Relaxed structures from a DFT study of these cases:
- a Si dangling bond (backed by two O and one Si) with added SH near the interface of SiO2 on Si0.75Ge0.25(110) strained to Si
- a Si dangling bond (backed by two O and one Si) near the interface of SiO2 on Si0.75Ge0.25(110) strained to Si

They can include metastable forms and reference structures, such as a clean host or a free molecule. Learned potentials proposed many of the starting structures, and made any amorphous part.

A periodic cell (Ge24H6O73SSi128), relaxed in r2SCAN:
232
Lattice="10.8886 0 0 0 11.5491 0 -0.1192 0.8476 31.2664" pbc="T T T"
Si 1.486 0.315 0.613
Si 7.927 2.151 0.635
Si 1.483 4.083 0.551
Si 7.954 6.074 0.642
Si 1.448 7.891 0.627
Si 2.84 6.019 0.686
Si 2.716 9.873 0.688
Si 2.886 2.199 0.773
Si 6.679 4.125 0.838
Si 6.696 8.032 0.826
Si 8.062 9.936 0.805
Si 6.617 0.213 0.853
Si 0 0.297 2.499
Si 9.49 2.195 2.453
Si 0.006 4.116 2.458
Si 9.491 6.025 2.464
Ge 0.015 7.948 2.558
Si 9.533 9.919 2.615
Si 4.017 6.049 2.713
Si 3.98 9.903 2.679
Si 5.338 0.246 2.781
Si 4.039 2.181 2.783
Ge 5.393 4.122 2.804
Ge 5.388 7.995 2.783
Si 1.239 0.27 4.532
Si 8.158 2.193 4.458
Si 1.284 4.16 4.483
Si 8.199 6.046 4.489
Si 6.784 0.289 4.609
Ge 2.611 2.2 4.64
Si 6.855 4.131 4.647
Si 2.666 6.048 4.604
Si 1.3 7.945 4.597
Ge 2.645 9.902 4.625
Ge 8.184 9.904 4.594
Si 6.822 7.948 4.659
Si 10.856 0.25 6.499
Ge 9.472 2.174 6.468
Si 5.477 4.149 6.545
Ge -0.017 4.155 6.485
Si 4.088 6.047 6.497
Si 9.502 6.093 6.456
Si -0.021 7.985 6.536
Si 4.088 9.904 6.55
Si 5.463 0.263 6.553
Ge 4.082 2.213 6.578
Si 5.439 7.976 6.561
Si 9.518 9.894 6.564
Ge 8.136 6.071 8.415
Ge 1.357 0.277 8.457
Si 6.803 0.275 8.479
Si 2.712 2.23 8.518
Si 8.14 2.197 8.459
Si 1.345 4.116 8.464
Si 6.79 4.109 8.478
Ge 2.729 6.058 8.464
Si 1.351 8.004 8.456
Si 6.762 8.015 8.512
Si 2.75 9.884 8.488
Si 8.157 9.907 8.479
Si -0.014 0.283 10.427
Si 4.031 2.216 10.447
Si 9.508 2.199 10.383
Si 0.006 4.099 10.394
Ge 5.438 4.136 10.442
Si 4.099 6.096 10.414
Ge 9.562 6.076 10.387
Si 0.038 8.032 10.409
Si 9.533 9.913 10.386
Ge 5.424 11.83 10.435
Si 5.447 8 10.467
Si 4.057 9.878 10.454
Si 8.159 2.208 12.316
Si 1.349 4.12 12.328
Ge 2.71 6.08 12.338
Ge 8.181 9.918 12.349
Si 1.376 11.822 12.344
Si 2.708 2.205 12.378
Si 6.807 4.111 12.394
Ge 8.154 6.073 12.373
Si 1.345 8.036 12.373
Si 6.765 8.011 12.424
Si 2.742 9.918 12.407
Si 6.798 11.854 12.392
Ge 9.563 2.238 14.24
Si 4.09 2.192 14.286
Si 5.46 4.093 14.316
Si 0.036 4.181 14.265
Ge 4.131 6.087 14.323
Si 9.559 6.09 14.29
Si 0.008 8.002 14.306
Si 9.523 9.883 14.314
Ge 0.051 11.799 14.334
Si 5.46 11.85 14.329
Si 5.46 8.052 14.396
Si 4.069 9.944 14.383
Si 1.48 4.131 16.117
Si 2.79 2.2 16.228
Si 6.802 4.111 16.236
Ge 8.132 6.082 16.201
Si 8.132 9.922 16.191
Si 6.831 11.858 16.248
Ge 8.268 2.218 16.27
Si 2.753 6.066 16.253
Ge 1.331 8.006 16.313
Si 1.378 11.868 16.334
Si 6.735 8.043 16.393
Si 2.746 9.948 16.368
Si 0.233 4.201 18.044
Si 9.581 5.964 18.06
Si 9.403 10.018 18.125
Si 4.136 2.234 18.16
Si 9.712 2.345 18.203
Si 5.497 4.141 18.185
Si 4.087 6.015 18.177
Si 10.712 8.024 18.212
Si 5.499 11.881 18.18
Si 4.091 10.044 18.342
Si 0.003 11.816 18.277
Si 5.328 7.978 18.385
O 8.298 10.261 19.32
H 3.24 2.209 19.355
O 8.699 2.799 19.429
O 1.128 4.305 19.44
O 8.665 5.547 19.383
O 6.436 4.142 19.548
O 3.204 5.939 19.566
O 0.89 11.513 19.633
O 6.309 11.886 19.621
O 3.315 10.509 19.736
O 6.081 7.667 19.846
Si 8 4.17 19.95
Si 1.987 5.292 20.396
Si 0.553 7.956 20.41
Si 7.343 10.932 20.425
Si 1.93 10.687 20.563
H 8.95 7.466 20.669
O 1.084 6.519 20.939
O 1.498 9.166 20.904
S 9.61 8.45 21.31
O 6.604 9.758 21.267
Si 6.067 8.235 21.362
O 8.221 4.205 21.523
O 8.091 11.877 21.503
O 2.517 4.465 21.661
O 4.584 8.279 22.025
O 1.983 11.463 21.967
O 6.929 7.28 22.377
O 3.131 2.082 22.638
O 4.962 3.981 22.59
Si 3.371 3.676 22.754
Si 7.7 0.819 22.997
O 6.611 2.005 22.978
Si 8.695 4.597 23
O 9.121 6.154 23.137
Si 2.094 0.971 23.187
O 9.954 3.702 23.442
O 0.713 1.69 23.633
Si 6.076 3.381 23.617
Si 8.043 7.293 23.581
Si 4.372 8.366 23.632
O 9.037 1.252 23.767
O 6.988 11.181 23.794
O 7.361 4.323 23.89
O 8.327 8.877 23.861
O 3.084 9.249 23.998
Si 10.207 2.277 24.174
O 4.093 6.876 24.225
O 2.928 4.07 24.271
O 5.703 9.007 24.312
Si 7.124 9.761 24.509
O 2.656 11.757 24.505
H 0.258 9.263 24.913
O 0.709 10.109 24.892
O 5.311 3.219 25.047
Si 2.314 10.253 25.011
O 7.727 6.813 25.121
Si 3.882 3.793 25.563
O 10.115 2.52 25.783
Si 3.594 6.693 25.761
O 1.987 6.937 25.874
O 10.256 7.133 26.096
O 7.455 10.022 26.066
O 9.056 4.862 26.348
O 4.011 5.228 26.313
Si 8.778 6.454 26.303
O 3.229 2.688 26.524
O 2.815 9.993 26.536
H 6.461 0.773 26.606
O 4.349 7.844 26.599
Si 0.763 7.022 26.924
Si 9.45 3.416 26.956
Si 6.638 10.961 27.111
Si 4.002 9.242 27.339
O 5.217 10.275 27.367
O 8.111 2.777 27.621
O 8.157 7.034 27.673
O 1.36 1.306 27.79
O 0.825 5.757 27.903
O 0.934 8.308 27.873
Si 2.629 2.285 27.954
O 10.459 3.56 28.218
O 7.426 10.975 28.523
O 9.844 12.056 28.55
O 2.153 3.635 28.722
O 9.624 9.458 28.715
Si 0.762 4.454 28.832
O 3.721 1.492 28.851
O 7.379 4.939 28.928
O 3.757 8.789 28.881
Si 7.443 3.34 28.989
Si 7.419 6.538 29.011
Si 0.52 12.129 28.959
O 5.917 2.836 29.075
O 5.908 7.127 29.086
Si 0.3 9.188 29.052
O 1.074 10.613 29.12
Si 8.903 10.856 29.112
Si 4.785 2.07 29.921
Si 4.739 7.944 29.864
O 8.298 2.894 30.306
O 8.31 6.97 30.307
O 0.655 1.336 30.388
O 0.52 4.853 30.382
O 0.44 8.513 30.513
O 3.799 6.915 30.692
O 8.879 10.936 30.723
O 5.496 0.91 30.793
H 3.543 10.744 30.816
O 3.986 3.065 30.915
O 5.486 8.985 30.852
H 5.595 5.017 30.981

A periodic cell (Ge24H6O73SSi128), relaxed in r2SCAN:
232
Lattice="10.8886 0 0 0 11.5491 0 -0.1192 0.8476 31.2664" pbc="T T T"
Si 1.488 0.31 0.615
Si 7.929 2.147 0.634
Si 1.487 4.074 0.556
Si 7.956 6.069 0.632
Si 1.449 7.884 0.627
Si 2.841 6.012 0.688
Si 2.717 9.867 0.688
Si 2.891 2.192 0.776
Si 6.681 4.121 0.835
Si 6.696 8.026 0.822
Si 8.063 9.929 0.806
Si 6.621 0.208 0.856
Si 0 0.294 2.501
Si 9.491 2.192 2.453
Si 0.007 4.113 2.461
Si 9.49 6.021 2.46
Ge 0.015 7.944 2.558
Si 9.534 9.915 2.616
Si 4.018 6.045 2.714
Si 3.982 9.898 2.68
Si 5.341 0.242 2.783
Si 4.043 2.176 2.786
Ge 5.396 4.12 2.804
Ge 5.39 7.991 2.781
Si 1.24 0.268 4.534
Si 8.158 2.191 4.459
Si 1.285 4.159 4.486
Si 8.2 6.045 4.488
Si 6.785 0.286 4.612
Ge 2.612 2.199 4.642
Si 6.856 4.129 4.649
Si 2.667 6.046 4.606
Si 1.3 7.943 4.6
Ge 2.646 9.9 4.627
Ge 8.185 9.901 4.597
Si 6.822 7.946 4.659
Si 10.856 0.25 6.501
Ge 9.472 2.174 6.47
Si 5.476 4.149 6.548
Ge -0.017 4.156 6.488
Si 4.087 6.047 6.502
Si 9.501 6.093 6.457
Si -0.02 7.984 6.542
Si 5.463 0.262 6.554
Ge 4.082 2.213 6.582
Si 5.439 7.976 6.562
Si 4.087 9.903 6.553
Si 9.518 9.894 6.569
Ge 8.136 6.073 8.417
Ge 1.355 0.279 8.46
Si 6.803 0.276 8.479
Si 2.712 2.232 8.522
Si 8.138 2.2 8.459
Si 1.344 4.118 8.469
Si 6.788 4.112 8.482
Ge 2.728 6.061 8.47
Si 1.349 8.006 8.467
Si 6.761 8.017 8.513
Si 2.748 9.885 8.493
Si 8.158 9.909 8.485
Si -0.017 0.287 10.429
Ge 5.423 0.284 10.435
Si 9.505 2.204 10.384
Si 0.004 4.104 10.399
Ge 5.437 4.141 10.449
Si 4.099 6.102 10.42
Ge 9.559 6.08 10.392
Si 0.036 8.035 10.425
Si 9.531 9.916 10.396
Si 4.03 2.22 10.451
Si 5.448 8.005 10.469
Si 4.055 9.88 10.459
Si 8.154 2.216 12.315
Si 1.35 4.129 12.332
Ge 2.711 6.087 12.346
Si 1.373 11.827 12.345
Si 2.705 2.211 12.382
Si 6.802 4.119 12.404
Ge 8.154 6.079 12.381
Si 1.342 8.041 12.395
Si 6.761 8.015 12.429
Si 2.739 9.924 12.413
Ge 8.18 9.92 12.363
Si 6.796 11.858 12.39
Ge 9.57 2.254 14.228
Si 4.083 2.199 14.291
Si 5.454 4.101 14.328
Si 0.043 4.192 14.272
Ge 4.121 6.095 14.338
Si 9.559 6.098 14.3
Si 0.01 8.008 14.34
Si 9.522 9.887 14.332
Ge 0.046 11.806 14.331
Si 5.452 11.857 14.32
Si 5.451 8.059 14.397
Si 4.06 9.949 14.393
Si 1.475 4.135 16.136
Si 2.789 2.203 16.238
Ge 8.121 6.093 16.202
Si 8.123 9.929 16.207
Si 6.856 11.883 16.209
Ge 8.283 2.24 16.255
Si 6.795 4.122 16.25
Si 2.743 6.072 16.274
Si 1.371 11.876 16.327
Ge 1.321 8.014 16.37
Si 6.721 8.051 16.393
Si 2.742 9.96 16.388
Si 0.218 4.206 18.061
Si 9.547 5.955 18.074
Si 9.4 10.002 18.142
Si 5.558 11.904 18.138
Si 4.15 2.231 18.16
Si 9.713 2.334 18.201
Si 5.483 4.151 18.203
Si 4.07 6.028 18.201
Si 10.664 8.007 18.261
Si 4.133 10.098 18.329
Si 0.005 11.802 18.272
Si 5.311 7.996 18.387
H 3.262 2.189 19.36
O 8.665 2.769 19.402
O 8.622 5.518 19.371
O 8.374 10.154 19.422
O 1.098 4.331 19.464
O 6.408 4.116 19.576
O 3.175 5.958 19.583
O 0.93 11.479 19.597
O 6.41 11.866 19.553
O 3.441 10.711 19.718
O 6.083 7.685 19.832
Si 7.98 4.141 19.943
Si 1.953 5.323 20.419
Si 0.599 8.029 20.442
Si 7.375 10.914 20.433
Si 2.02 10.691 20.503
O 1.804 9.091 20.654
O 1.049 6.553 20.961
O 6.593 9.771 21.276
Si 6.078 8.238 21.35
O 8.248 4.149 21.51
O 8.088 11.883 21.513
S 9.928 8.842 21.612
O 2.485 4.49 21.682
O 4.595 8.269 22.021
O 1.955 11.396 21.952
O 6.94 7.277 22.351
O 3.076 2.066 22.581
O 4.931 3.959 22.578
Si 3.339 3.656 22.741
H 10.71 8.927 22.707
Si 7.682 0.817 23.003
O 6.592 2 22.975
Si 8.699 4.596 22.975
Si 2.061 0.941 23.146
O 9.132 6.158 23.077
O 9.948 3.705 23.46
Si 8.052 7.285 23.545
O 0.679 1.655 23.601
Si 6.065 3.385 23.599
Si 4.375 8.352 23.623
O 9.005 1.26 23.792
O 7.346 4.34 23.849
O 6.972 11.172 23.795
O 8.318 8.868 23.854
O 3.087 9.239 23.989
Si 10.195 2.27 24.172
O 4.085 6.862 24.217
O 2.913 4.019 24.271
O 5.7 8.988 24.319
Si 7.117 9.751 24.505
O 2.631 11.739 24.468
O 0.709 10.058 24.877
O 5.318 3.225 25.039
Si 2.316 10.24 25.003
O 7.749 6.791 25.087
H 0.231 9.36 25.33
Si 3.881 3.773 25.557
O 10.131 2.509 25.785
Si 3.587 6.678 25.753
O 1.98 6.918 25.872
O 10.255 7.127 26.101
O 7.462 10.012 26.059
O 9.063 4.85 26.343
O 3.999 5.212 26.301
Si 8.777 6.44 26.289
O 3.248 2.666 26.529
O 2.816 9.988 26.528
H 6.461 0.761 26.604
O 4.339 7.829 26.594
Si 0.762 7.007 26.927
Si 9.457 3.405 26.954
Si 6.641 10.948 27.106
Si 4.002 9.23 27.332
O 5.221 10.258 27.356
O 8.117 2.767 27.62
O 8.138 7.021 27.651
O 1.362 1.299 27.792
O 0.824 5.759 27.923
O 0.931 8.314 27.853
Si 2.634 2.275 27.956
O 10.464 3.554 28.217
O 7.428 10.962 28.519
O 9.846 12.046 28.549
O 2.159 3.63 28.715
O 9.628 9.45 28.711
Si 0.766 4.444 28.837
O 3.72 1.48 28.86
O 7.376 4.93 28.921
O 3.755 8.782 28.875
Si 7.445 3.331 28.985
Si 7.413 6.529 28.999
Si 0.304 9.181 29.049
Si 0.521 12.123 28.961
O 5.919 2.823 29.072
O 5.901 7.118 29.079
O 1.076 10.606 29.119
Si 8.904 10.847 29.112
Si 4.788 2.061 29.924
Si 4.737 7.938 29.861
O 8.299 2.889 30.304
O 8.306 6.965 30.292
O 0.655 1.33 30.39
O 0.523 4.835 30.388
O 0.45 8.499 30.506
O 3.796 6.911 30.69
O 8.88 10.926 30.722
O 5.499 0.902 30.796
O 5.487 8.979 30.846
H 3.544 10.739 30.816
O 3.99 3.06 30.916
H 5.595 5.01 30.979

A periodic cell (Ge24H6O73SSi128), relaxed in r2SCAN:
232
Lattice="10.8886 0 0 0 11.5491 0 -0.1192 0.8476 31.2664" pbc="T T T"
Si 1.487 4.086 0.544
Si 1.491 0.314 0.609
Si 7.93 2.148 0.639
Si 7.956 6.073 0.632
Si 1.451 7.892 0.621
Si 2.843 6.019 0.691
Si 2.721 9.872 0.685
Si 2.889 2.201 0.77
Si 6.684 4.124 0.837
Si 6.695 8.031 0.811
Si 8.063 9.935 0.803
Si 6.619 0.211 0.859
Si 0.005 0.297 2.497
Si 9.496 2.196 2.453
Si 0.01 4.118 2.453
Si 9.494 6.028 2.457
Ge 0.021 7.95 2.556
Si 9.537 9.919 2.613
Si 4.023 6.053 2.715
Si 3.985 9.904 2.677
Si 5.341 0.249 2.785
Si 4.042 2.184 2.781
Ge 5.397 4.125 2.804
Ge 5.396 7.998 2.776
Si 1.246 0.273 4.53
Si 8.165 2.197 4.458
Si 1.291 4.165 4.479
Si 8.206 6.05 4.486
Si 6.791 0.292 4.61
Ge 2.616 2.204 4.639
Si 6.862 4.135 4.646
Si 2.673 6.052 4.606
Si 1.305 7.949 4.598
Ge 2.652 9.905 4.625
Ge 8.192 9.907 4.596
Si 6.829 7.952 4.654
Si -0.023 0.255 6.498
Ge 9.481 2.18 6.466
Ge -0.008 4.162 6.483
Si 5.485 4.155 6.546
Si 4.096 6.053 6.499
Si 9.51 6.099 6.454
Si -0.012 7.99 6.54
Si 4.096 9.909 6.549
Si 5.471 0.268 6.553
Ge 4.09 2.219 6.578
Si 5.448 7.982 6.559
Si 9.527 9.9 6.568
Ge 8.147 6.079 8.415
Ge 1.367 0.284 8.456
Si 6.815 0.282 8.476
Si 2.724 2.238 8.52
Si 8.15 2.205 8.456
Si 1.356 4.124 8.464
Si 6.8 4.118 8.478
Ge 2.74 6.067 8.468
Si 1.36 8.012 8.464
Si 6.773 8.023 8.509
Si 2.76 9.891 8.491
Si 8.169 9.914 8.486
Si -0.003 0.293 10.426
Ge 5.438 0.289 10.432
Si 4.045 2.225 10.449
Si 9.52 2.21 10.379
Si 0.018 4.11 10.394
Ge 5.451 4.147 10.446
Si 4.113 6.108 10.416
Ge 9.573 6.086 10.389
Si 0.05 8.042 10.423
Si 9.545 9.922 10.398
Si 5.463 8.011 10.466
Si 4.069 9.886 10.455
Si 8.171 2.221 12.31
Si 1.367 4.136 12.324
Ge 2.727 6.094 12.343
Si 1.39 11.832 12.341
Si 2.721 2.217 12.38
Si 6.82 4.125 12.398
Ge 8.173 6.085 12.38
Si 1.357 8.048 12.392
Si 6.779 8.021 12.426
Si 2.755 9.929 12.41
Ge 8.198 9.926 12.37
Si 6.813 11.863 12.385
Ge 9.592 2.259 14.22
Si 4.105 2.206 14.287
Si 5.474 4.109 14.322
Si 0.062 4.198 14.264
Ge 4.14 6.101 14.334
Si 9.579 6.106 14.299
Si 0.031 8.015 14.341
Si 9.54 9.892 14.345
Ge 0.066 11.811 14.329
Si 5.471 11.861 14.314
Si 5.47 8.066 14.394
Si 4.078 9.955 14.39
Si 1.498 4.138 16.124
Si 2.82 2.209 16.238
Ge 8.303 2.247 16.243
Si 6.823 4.129 16.238
Ge 8.143 6.104 16.203
Si 8.143 9.933 16.228
Si 6.881 11.89 16.198
Si 2.763 6.077 16.269
Si 1.4 11.885 16.32
Ge 1.343 8.019 16.37
Si 6.734 8.058 16.394
Si 2.765 9.966 16.388
Si 0.236 4.209 18.041
Si 9.572 5.963 18.075
Si 5.597 11.908 18.132
Si 4.187 2.236 18.159
Si 9.727 2.343 18.188
Si 5.519 4.155 18.188
Si 4.099 6.023 18.189
Si 9.438 10.005 18.158
Si 10.694 8.01 18.268
Si 4.158 10.116 18.328
Si 0.028 11.82 18.256
Si 5.323 8.001 18.386
H 3.302 2.204 19.362
O 8.693 2.773 19.402
O 1.124 4.316 19.44
O 8.658 5.521 19.377
O 8.489 10.161 19.5
O 6.476 11.848 19.532
O 6.438 4.125 19.565
O 3.226 5.916 19.582
O 0.935 11.52 19.605
O 3.472 10.77 19.71
O 6.1 7.681 19.826
Si 8.008 4.145 19.943
Si 1.99 5.29 20.399
Si 0.667 8.016 20.433
Si 7.413 10.903 20.445
Si 2.049 10.733 20.484
O 1.824 9.132 20.571
O 1.105 6.536 20.934
Si 6.085 8.231 21.346
O 6.614 9.761 21.27
O 8.267 4.152 21.511
H 10.097 9.896 21.488
O 8.117 11.858 21.545
O 2.486 4.451 21.67
S 10.122 8.607 21.865
O 4.595 8.271 21.998
O 1.947 11.391 21.954
O 6.928 7.265 22.355
O 3.088 2.044 22.595
O 4.931 3.949 22.57
Si 3.343 3.637 22.742
Si 7.684 0.818 23.023
O 6.602 2.005 22.962
Si 8.699 4.599 22.983
O 9.116 6.165 23.091
Si 2.062 0.93 23.16
O 9.947 3.707 23.47
O 0.675 1.65 23.6
Si 6.064 3.384 23.596
Si 8.021 7.282 23.569
Si 4.357 8.351 23.601
O 9.007 1.259 23.811
O 7.341 4.343 23.844
O 6.955 11.185 23.812
O 8.27 8.872 23.855
O 3.06 9.231 23.942
Si 10.198 2.273 24.186
O 4.084 6.862 24.202
H 0.326 9.419 24.239
O 2.911 4.012 24.265
O 5.663 9.007 24.309
Si 7.081 9.758 24.517
O 2.617 11.721 24.48
O 5.316 3.221 25.033
O 0.706 9.919 24.97
Si 2.298 10.206 24.989
O 7.721 6.785 25.102
Si 3.88 3.775 25.554
Si 3.584 6.685 25.741
O 10.142 2.511 25.795
O 1.982 6.933 25.849
O 10.241 7.093 26.085
O 7.42 10.009 26.072
O 9.025 4.832 26.337
O 3.999 5.217 26.287
Si 8.766 6.428 26.293
O 3.251 2.669 26.529
O 2.822 9.988 26.51
H 6.43 0.761 26.618
O 4.343 7.833 26.581
Si 0.754 7.029 26.895
Si 9.454 3.404 26.961
Si 6.618 10.951 27.126
Si 3.991 9.225 27.332
O 5.205 10.258 27.4
O 8.123 2.752 27.63
O 8.138 7.016 27.656
O 1.362 1.305 27.788
O 0.842 5.762 27.88
O 0.925 8.303 27.86
Si 2.633 2.28 27.956
O 10.461 3.573 28.22
O 7.426 10.975 28.526
O 9.847 12.051 28.547
O 2.159 3.636 28.712
O 9.62 9.453 28.722
Si 0.773 4.469 28.818
O 3.717 1.485 28.862
O 7.378 4.923 28.924
O 3.738 8.758 28.87
Si 7.448 3.324 28.99
Si 7.412 6.523 29.001
Si 0.299 9.182 29.041
Si 0.523 12.123 28.955
O 5.922 2.819 29.074
O 5.899 7.109 29.08
O 1.076 10.606 29.11
Si 8.904 10.855 29.112
Si 4.786 2.064 29.925
Si 4.734 7.931 29.856
O 8.302 2.887 30.311
O 8.305 6.962 30.294
O 0.659 1.329 30.385
O 0.535 4.868 30.37
O 0.447 8.511 30.506
O 3.804 6.906 30.699
O 8.881 10.944 30.723
O 5.494 0.906 30.803
O 5.486 8.98 30.835
H 3.548 10.742 30.813
O 3.992 3.068 30.915
H 5.599 5.011 30.981

A periodic cell (Ge24H6O73SSi128), relaxed in r2SCAN:
232
Lattice="10.8886 0 0 0 11.5491 0 -0.1192 0.8476 31.2664" pbc="T T T"
Si 1.503 4.076 0.538
Si 1.5 0.306 0.615
Si 7.942 2.147 0.637
Si 7.971 6.069 0.63
Si 1.459 7.882 0.624
Si 2.858 6.015 0.678
Si 2.727 9.863 0.694
Si 2.903 2.189 0.769
Si 6.691 4.122 0.833
Si 6.713 8.027 0.825
Si 8.081 9.928 0.801
Si 6.637 0.205 0.853
Si 0.007 0.296 2.502
Si 9.498 2.195 2.459
Si 0.018 4.115 2.451
Si 9.496 6.021 2.463
Ge 0.021 7.945 2.558
Si 9.541 9.917 2.621
Si 4.023 6.047 2.713
Si 3.987 9.899 2.687
Si 5.347 0.243 2.778
Si 4.047 2.179 2.784
Ge 5.402 4.122 2.803
Ge 5.397 7.992 2.781
Si 1.238 0.272 4.541
Si 8.158 2.196 4.465
Si 1.285 4.162 4.485
Si 8.199 6.047 4.492
Si 6.783 0.29 4.612
Ge 2.613 2.201 4.641
Si 2.667 6.05 4.606
Si 1.298 7.946 4.605
Ge 2.644 9.903 4.631
Ge 8.185 9.905 4.604
Si 6.853 4.133 4.655
Si 6.821 7.949 4.665
Si 10.849 0.254 6.51
Ge 9.464 2.18 6.48
Ge -0.022 4.161 6.489
Si 4.079 6.053 6.509
Si 9.494 6.098 6.465
Si 10.861 7.989 6.549
Si 5.455 0.266 6.554
Ge 4.073 2.217 6.588
Si 5.468 4.154 6.555
Si 5.432 7.983 6.568
Si 4.077 9.908 6.562
Si 9.51 9.899 6.586
Ge 8.12 6.08 8.424
Ge 1.339 0.283 8.477
Si 6.789 0.282 8.481
Si 2.697 2.238 8.529
Si 8.124 2.207 8.469
Si 1.331 4.126 8.477
Si 6.771 4.119 8.495
Ge 2.715 6.069 8.478
Si 1.331 8.013 8.482
Si 6.746 8.024 8.525
Si 2.733 9.89 8.503
Si 8.145 9.915 8.508
Si -0.038 0.293 10.449
Ge 5.403 0.289 10.431
Si 9.486 2.212 10.397
Si -0.02 4.116 10.404
Si 4.075 6.114 10.436
Ge 9.533 6.089 10.404
Si 0.013 8.044 10.442
Si 9.506 9.923 10.436
Si 4.008 2.226 10.462
Ge 5.413 4.15 10.462
Si 5.43 8.014 10.483
Si 4.033 9.886 10.472
Si 8.13 2.222 12.327
Si 1.318 4.147 12.339
Si 2.663 2.228 12.383
Si 6.775 4.122 12.421
Ge 2.681 6.106 12.363
Ge 8.127 6.085 12.395
Si 6.737 8.024 12.448
Si 1.301 8.059 12.424
Si 2.711 9.93 12.428
Ge 8.16 9.928 12.422
Si 1.344 11.834 12.372
Si 6.771 11.863 12.384
Ge 9.541 2.26 14.245
Si 4.027 2.213 14.292
Si 5.422 4.104 14.347
Si 0.012 4.198 14.282
Si 9.534 6.108 14.312
Si 5.385 11.881 14.275
Ge 4.1 6.104 14.351
Si -0.035 8.03 14.38
Si 5.436 8.069 14.422
Si 9.468 9.915 14.436
Si 4.027 9.952 14.409
Ge 0.015 11.81 14.366
Si 1.453 4.116 16.138
Si 2.741 2.174 16.249
Ge 8.111 6.124 16.219
Si 6.745 11.971 16.161
Ge 8.253 2.264 16.273
Si 6.769 4.154 16.271
Si 2.71 6.064 16.275
Si 8.012 10.055 16.3
Ge 1.284 8.007 16.405
Si 6.713 8.091 16.422
Si 2.716 9.949 16.415
Si 1.311 11.843 16.384
Si 0.223 4.091 18.072
Si 9.56 5.785 18.051
Si 5.504 11.931 18.123
Si 4.089 2.239 18.174
Si 9.693 2.275 18.235
Si 5.448 4.143 18.222
Si 4.035 6.022 18.197
Si 4.128 10.085 18.346
Si -0.066 11.743 18.349
Si 10.747 7.73 18.366
Si 5.295 7.973 18.389
Si 8.999 10.291 18.419
O 9.46 8.729 18.609
O 8.592 5.449 19.346
H 3.194 2.21 19.369
O 8.644 2.724 19.428
O 1.063 4.302 19.494
O 6.444 11.915 19.482
O 6.373 4.067 19.593
O 3.101 5.979 19.556
O 0.891 11.324 19.625
O 3.429 10.677 19.74
O 6.073 7.606 19.817
Si 7.948 4.094 19.953
Si 7.551 10.977 20.228
Si 1.961 5.262 20.441
Si 0.702 7.922 20.534
Si 2.025 10.622 20.548
O 1.87 9.02 20.774
O 6.852 9.728 21.019
O 1.11 6.463 21.128
Si 6.211 8.265 21.285
O 8.179 11.928 21.395
O 8.223 4.14 21.519
S 9.933 8.814 21.511
O 2.581 4.376 21.616
O 4.762 8.416 22.017
O 1.951 11.37 21.974
O 7.045 7.316 22.321
O 3.161 1.996 22.58
O 5.007 3.909 22.566
H 10.661 9.191 22.581
Si 3.42 3.587 22.715
Si 7.765 0.785 22.907
O 6.674 1.967 22.966
Si 8.726 4.572 22.972
O 9.185 6.126 23.068
Si 2.105 0.918 23.159
O 9.974 3.665 23.424
Si 8.136 7.282 23.535
O 0.741 1.668 23.607
Si 6.13 3.34 23.6
Si 4.503 8.39 23.616
O 7.051 11.094 23.625
O 9.081 1.19 23.735
O 7.395 4.309 23.877
O 8.443 8.852 23.872
O 3.219 9.278 23.985
Si 10.229 2.24 24.151
O 2.966 3.984 24.228
O 4.154 6.89 24.165
O 5.826 8.959 24.369
Si 7.232 9.757 24.477
O 2.664 11.738 24.494
O 0.785 10.001 24.823
O 5.356 3.173 25.027
Si 2.383 10.223 24.996
O 7.802 6.781 25.07
H 0.317 9.251 25.197
Si 3.922 3.751 25.525
Si 3.636 6.677 25.695
O 10.125 2.482 25.761
O 2.027 6.926 25.83
O 7.578 10.139 26.004
O 10.302 7.112 26.087
O 4.045 5.206 26.233
O 9.099 4.839 26.337
Si 8.82 6.43 26.28
O 3.271 2.669 26.514
O 2.863 9.969 26.526
H 6.444 0.798 26.621
O 4.383 7.802 26.572
Si 9.483 3.39 26.942
Si 0.816 6.996 26.901
Si 6.69 10.98 27.077
Si 4.065 9.209 27.305
O 5.305 10.209 27.284
O 8.148 2.762 27.625
O 8.178 7.015 27.641
O 1.399 1.287 27.783
O 0.967 8.29 27.849
Si 2.67 2.265 27.942
O 0.893 5.733 27.878
O 10.508 3.541 28.191
O 7.462 10.973 28.498
O 9.88 12.041 28.545
O 2.197 3.612 28.716
O 9.658 9.446 28.698
O 3.764 1.472 28.838
Si 0.807 4.434 28.814
O 7.418 4.93 28.919
O 3.815 8.789 28.852
Si 7.478 3.331 28.989
Si 7.451 6.529 28.993
Si 0.334 9.17 29.034
Si 0.556 12.112 28.952
O 5.949 2.832 29.08
O 5.938 7.113 29.078
O 1.108 10.594 29.103
Si 8.933 10.843 29.102
Si 4.815 2.057 29.918
Si 4.772 7.938 29.853
O 8.328 2.89 30.311
O 8.334 6.969 30.293
O 0.685 1.318 30.381
O 0.553 4.843 30.36
O 0.47 8.496 30.497
O 3.815 6.924 30.68
O 8.894 10.914 30.713
O 5.525 0.896 30.787
O 5.515 8.98 30.841
H 3.558 10.737 30.824
O 4.004 3.043 30.912
H 5.604 5.009 30.977
